| crystal | symmetry | functional | result |
|---|---|---|---|
| YTiNbMo2O12 | Cm | r2SCAN+rVV10 | volume per atom 13 Å³/atom |
| wolframite-type scandium tantalate | - | r2SCAN | ρ_calc 6.89 g cm⁻³; E_hull (compound itself excluded from the hull) -71 meV/atom; atomisation energy per atom 7.37 eV per atom |
| Ti5CrB9 | Cmcm | r2SCAN | heat of formation -1.0 eV per atom |
| LaV3O6 | P42/n | r2SCAN+U | highest magnetic moment on any atom 1.64 μ_B; net magnetization 0.62 T; E(lowest non-FM order) − E(FM) 12.9 meV per magnetic atom |
| MnFe3Rh4O12 | P-6m2 | r2SCAN+U, by a search for non-collinear orders | net magnetic moment (non-collinear calculation) 0.00 μB per formula unit |
| GaRuNbO6 | #102 | r2SCAN | ρ_calc 6.16 g cm⁻³; E_hull (compound itself excluded from the hull) 59 meV/atom; atomisation energy per atom 5.67 eV per atom |
| CmPS3 | #2 | r2SCAN+rVV10 | ρ_calc 5.04 g cm⁻³; E_hull (compound itself excluded from the hull) 86 meV/atom; atomisation energy per atom 4.61 eV per atom |
| BaTi5GaN2 | #57 | r2SCAN | ρ_calc 4.55 g cm⁻³; E_hull (compound itself excluded from the hull) 85 meV/atom; atomisation energy per atom 5.26 eV per atom; density of states at the Fermi level 0.62 per eV per atom |
| Sr5C2Te | #44 | r2SCAN | ρ_calc 3.20 g cm⁻³; E_hull (compound itself excluded from the hull) 73 meV/atom; atomisation energy per atom 3.82 eV per atom; density of states at the Fermi level 0.51 per eV per atom |
| Ca2LaSnN | #123 | r2SCAN | volume per atom 25 Å³/atom |
| ScIn5O4 | #10 | r2SCAN | heat of formation -1.6 eV per atom |
| Ca2PdZrO6 | P21/c | r2SCAN | net magnetic moment μ 0.0 μ_B/atom |
| LaCoHf2N4 | P-3m1 | r2SCAN | heat of formation -1.3 eV per atom |
| Sr2AlRuO6 | #225 | r2SCAN | volume per atom 11 Å³/atom |
| La20Mn8AgC12Sb7 | #225 | PBEsol | ρ_calc 6.82 g cm⁻³; E_hull (compound itself excluded from the hull) -4 meV/atom; density of states at the Fermi level 0.53 per eV per atom |
| WMn | #221 | r2SCAN | ρ_calc 14.29 g cm⁻³; atomisation energy per atom 5.33 eV per atom; density of states at the Fermi level 0.884 per eV per atom |